{"compound": "Ir₄In₅Ga₃", "space_group": "P-43m", "method": "MACE-MPA-0 (machine-learned potential)", "bulk modulus B [GPa]": 100}
{"compound": "InAlAsP", "space_group": "P3m1", "method": "PBE", "formation energy per atom [eV atom⁻¹]": -0.37}
{"compound": "AlB₃N₄", "space_group": "Pmm2", "system": "at 4 GPa", "method": "PBE+D3(BJ)", "electron band mass [m0]": 0.67}
{"compound": "GaSbSe₂Te", "system": "nanosheet, both in-plane lattice constants changed by +4.5%", "method": "HSE06@PBE", "remark": "doubtful", "EA [eV]": 5.44}
{"compound": "Ta₂WMoAl₁₂", "space_group": "Pmmm", "system": "+3% [001]/[010] shear strain", "method": "PBEsol", "elastic strain energy [meV atom⁻¹]": 4.559, "shear stress σs [GPa]": 3.201}
{"compound": "Cu₂InAlO₄", "space_group": "C2/m", "method": "PBE", "lattice parameter a [Å]": 11.65, "b [Å]": 3.097, "lattice parameter c [Å]": 5.490, "ρ [g/cc]": 5.640, "mean nearest-neighbor separation [Å]": 1.912, "conventional unit cell angle β [degrees]": 98.23}
{"compound": "indium monosulfide", "system": "nanosheet, both in-plane lattice constants changed by -1%", "method": "LDA", "calculated direct band gap [eV]": 2.381}
{"compound": "LuAlN2", "space_group": "P4/mmm", "method": "PET-OMat-S (machine-learned potential)", "volume per atom [Å³/atom]": 11.4}
{"compound": "W2Ag", "space_group": "Fmmm", "method": "LAK", "density of states within about 0.2 eV of the Fermi energy [states/eV per atom]": 0.629, "average Fermi velocity [10⁵ m/s]": 5.549}
{"compound": "Sr₂HfSnO₆", "space_group": "Fm-3m", "method": "revPBE", "formation energy per atom [eV atom⁻¹]": -2.69}
{"compound": "Co₁₀NiIr", "space_group": "P3m1", "method": "WC", "density of states within about 0.4 eV of the Fermi energy [states/eV per atom]": 1.056, "spin polarisation in the vicinity of the Fermi level [%]": -46.18, "largest on-site spin moment [Bohr magnetons]": 1.754}
{"compound": "rhombohedral AlBiO₃", "space_group": "R3c", "method": "PBE", "hole effective mass mh* harmonically averaged over directions [m0]": 1.698}
{"compound": "IrOTe", "space_group": "P3m1", "method": "LAK", "density of states within about 0.2 eV of the Fermi energy [states/eV per atom]": 0.970, "average Fermi velocity [10⁵ m/s]": 2.466}
{"compound": "Ga₂S₂Te", "space_group": "I4/mmm", "method": "PBE", "density of states within about 0.2 eV of the Fermi energy [states/eV per atom]": 0.651}
{"compound": "TiSiC₂", "space_group": "R3m", "method": "PBEsol", "remark": "without LO-TO splitting", "maximum zone-center phonon frequency (no LO-TO splitting) [cm⁻¹]": 753}
{"compound": "B2 YRh", "space_group": "Pm-3m", "system": "at 4 GPa", "method": "PW91", "remark": "without LO-TO splitting", "maximum zone-center phonon frequency (no LO-TO splitting) [cm⁻¹]": 149}